{"formula": "Sr2TiSnO6", "sg": "I4/m", "case": "neutral Ti-on-Sr antisite, 30-atom cell", "xc": "GGA-PBE", "average outward displacement of the defect's nearest neighbors [angstrom]": -0.109, "largest host-atom relaxation distance [angstrom]": 1.319}
{"formula": "sinoite (Si2N2O)", "case": "(110) face, 18.9 Å film", "xc": "GGA-PBE", "surface energy σ [J/m2]": 1.81}
{"formula": "Al1 Cu1 F8 K4", "sg": "No. 12", "xc": "GGA-PBEsol", "computed widest gap in the density of states around EF [eV]": 1.194, "computed HOMO-LUMO gap [eV]": 1.194}
{"formula": "Cd2 Cl1 P1", "sg": "No. 156", "case": "nanosheet, 2 layers", "xc": "PBE+D3(BJ)", "remark": "doubtful", "vacuum work function [eV]": 4.53}
{"formula": "monoclinic CoGe(100) surface", "case": "5.6 Å film", "xc": "MACE-MPA-0 (machine-learned potential)", "surface energy σ [J/m2]": 1.69}
{"formula": "zinc-blende SiGe", "xc": "GFN1-xTB (tight binding)", "cell volume per atom [A^3/atom]": 23.1}
{"formula": "GaN", "case": "(110) film, about 10 Å thick, with Al for the outermost Ga", "xc": "GGA-PBE", "ionisation energy [eV]": 5.47}
{"formula": "Co1 Hf1 Ni1 Si2", "sg": "No. 119", "xc": "GGA-PBEsol", "DOS within ~0.2 eV of EF [states/eV per atom]": 0.751}
{"formula": "Co1 Fe1(001) surface", "sg": "No. 67", "case": "7.9 Å film", "xc": "GGA-PBEsol", "vacuum work function [eV]": 4.93}
{"formula": "NaSbO2", "sg": "C2/c", "case": "(001) surface, 10.9 Å film", "xc": "r²SCAN", "surface energy σ [J/m2]": 0.48}
{"formula": "W2B", "sg": "I4/mcm", "case": "Mo substituting for W, 1 in 16", "xc": "r²SCAN", "energy of substitution [eV]": -0.13}
{"formula": "omega-Ti(10-10) surface", "case": "18.5 Å film", "xc": "GGA-PBEsol", "DOS within ~0.2 eV of EF [states/eV per atom]": 1.161}
{"formula": "Hf1 O6 Sn1 Sr2", "sg": "No. 87", "case": "neutral Sr vacancy, 30-atom cell", "xc": "GGA-PBEsol", "total spin magnetic moment of the cell [μ_B]": 1.989, "maximum site-projected spin moment [μ_B]": 0.157}
{"formula": "wurtzite MgTe", "sg": "P63mc", "measured": "band gap 3.49 eV (β, wurtzite, direct)", "xc": "LDA", "computed lowest direct band-gap energy E_dir [eV]": 2.434}
{"formula": "Hg4Zn6Te5SSe4", "sg": "Pm", "xc": "r²SCAN", "remark": "doubtful: it includes the strain energy of another functional's geometry", "alloy formation enthalpy from the R3m parent compounds Hg2Zn3S3Se2 and Hg2Zn3Te3Se2 [meV/atom]": 7.063}
{"formula": "CaMg3O8", "sg": "R-3", "xc": "LDA", "computed widest gap in the density of states around EF [eV]": 3.234, "computed HOMO-LUMO gap [eV]": 3.234}
{"formula": "CsRb3WSeO6", "sg": "P3", "xc": "LDA", "remark": "doubtful", "harmonic average of the effective mass of holes over crystal directions [m0]": 1.714}
{"formula": "Pt1 Se2 Te2 Ti1", "sg": "No. 6", "case": "nanosheet, 1 layer", "xc": "PET-MAD-S 1.6 (machine-learned potential)", "remark": "doubtful: it includes the strain energy of another functional's geometry", "enthalpy of formation [eV atom⁻¹]": -0.68}
{"formula": "MgZnF4", "sg": "Cmmm", "xc": "HSE06@PBE", "computed lowest direct band-gap energy E_dir [eV]": 7.380}
{"formula": "SnS2", "sg": "I-42d", "case": "neutral S vacancy, 30-atom cell, Sn-rich", "xc": "GGA-PBE", "energy of formation [eV]": 0.45}
{"formula": "TlBiSeTe", "sg": "R3m", "xc": "HSE06@PBE", "computed band gap Eg [eV]": 0.43}
{"formula": "Hg1 Se2 Te2 Zn3", "sg": "No. 8", "xc": "r²SCAN", "harmonic average of the effective mass of holes over crystal directions [m0]": 0.243, "alloy formation enthalpy from the Cm parent compounds HgZn3Se4 and HgZn3Te4 [meV/atom]": 29.22}
{"formula": "Co3Pd", "sg": "Imm2", "case": "(100) surface, 5.1 Å film", "xc": "GGA-PBE", "vacuum work function [eV]": 4.20}
{"formula": "Ga1 In1 O3", "sg": "No. 161", "case": "neutral interstitial H, 40-atom cell", "xc": "r²SCAN", "largest host-atom relaxation distance [angstrom]": 0.207}